DFT-r2SCAN gives Ca<sub>2</sub>Co<sub>4</sub>Si<sub>3</sub>Ta [P-4m2] a ΔH<sub>f</sub> of -0.4 eV/atom.
DFT-r2SCAN predicts that AgMn<sub>2</sub>Sc<sub>3</sub> [P4/mmm] (remark: doubtful: it relaxed to a cell whose proportions differ from the given one's by over 8%) has a ΔH<sub>f</sub> of -0.1 eV/atom.
r2SCAN+rVV10 gives PtS<sub>3</sub>SeW [Pm] a ΔH<sub>f</sub> of -0.4 eV/atom.
r2SCAN+D3(BJ) predicts that ReTiS$_3$Se [R3m] has a ΔH<sub>f</sub> of -0.9 eV/atom.
DFT-r2SCAN predicts that GeMnSm [P4/nmm] (remark: doubtful: it includes the strain energy of another functional's geometry) has a ΔH<sub>f</sub> of -0.5 eV/atom.
rVV10 predicts that BiSb<sub>5</sub>Te<sub>9</sub> [P3m1] has a ΔH<sub>f</sub> of -0.1 eV/atom.
DFT-PBEsol predicts that Rb$_2$AsGeH [P2$_1$/m] has a ΔH<sub>f</sub> of -0.3 eV/atom.
DFT-HSE06 gives CoMgSn [P4/nmm] (remark: doubtful) a ΔH<sub>f</sub> of -0.1 eV/atom.
DFT (LDA) gives CSZr<sub>2</sub> MAX phase (remark: doubtful: it includes the strain energy of another functional's geometry) a ΔH<sub>f</sub> of -1.6 eV/atom.
DFT (LDA) gives B<sub>4</sub>Mn<sub>2</sub>Ti [Immm] (remark: doubtful: it includes the strain energy of another functional's geometry) a ΔH<sub>f</sub> of -0.7 eV/atom.
vdW-DF-C09 predicts that Ge<sub>4</sub>Pb<sub>5</sub>Si<sub>7</sub> [Pm] (remark: doubtful: it includes the strain energy of another functional's geometry) has a ΔH<sub>f</sub> of 0.3 eV/atom.
DFT-PBEsol gives HLuO [F-43m] a ΔH<sub>f</sub> of -2.3 eV/atom.
r2SCAN+D3(BJ) predicts that Ge2H6Cl5SeTa [Cmc21] has a ΔH<sub>f</sub> of -0.7 eV/atom.
MACE-MPA-0 (machine-learned potential) gives MgZn5S3Te3 [P3m1] a ΔH<sub>f</sub> of -0.6 eV/atom.
DFT-PBEsol gives AgCdRbS<sub>2</sub> [P2/c] a ΔH<sub>f</sub> of -0.7 eV/atom.
DFT-HSE06 predicts that Zr3TiC2Pb2 [P3m1] has a ΔH<sub>f</sub> of -0.8 eV/atom.
DFT-HSE06 gives AlHf<sub>7</sub>N<sub>2</sub> [Fm-3m] a ΔH<sub>f</sub> of -0.8 eV/atom.
r2SCAN-L predicts that Al<sub>2</sub>NiPt<sub>4</sub>Ru<sub>3</sub> [Amm2] (remark: doubtful: it includes the strain energy of another functional's geometry) has a ΔH<sub>f</sub> of -0.3 eV/atom.
PBEsol+D3(BJ) gives Al<sub>8</sub>As<sub>7</sub>Sb [I-42m] (remark: doubtful: it includes the strain energy of another functional's geometry) a ΔH<sub>f</sub> of -0.3 eV/atom.
DFT-r2SCAN gives Ag<sub>3</sub>CoNi<sub>4</sub> [Cmmm] a ΔH<sub>f</sub> of 0.3 eV/atom.
r2SCAN+rVV10 predicts that Sc2Se3 [Pnma] has a ΔH<sub>f</sub> of -1.9 eV/atom.
DFT (LDA) gives CoFeAl [I4mm] (remark: doubtful: it includes the strain energy of another functional's geometry) a ΔH<sub>f</sub> of -0.3 eV/atom.
SevenNet-l3i5 (machine-learned potential) gives BiCa<sub>2</sub>HfO<sub>6</sub> [P2<sub>1</sub>/c] a ΔH<sub>f</sub> of -2.6 eV/atom.
PET-MAD-S 1.6+D3(BJ) (machine-learned potential) predicts that C<sub>6</sub>H<sub>18</sub>Si<sub>2</sub>Po [C2/c] has a ΔH<sub>f</sub> of -0.2 eV/atom.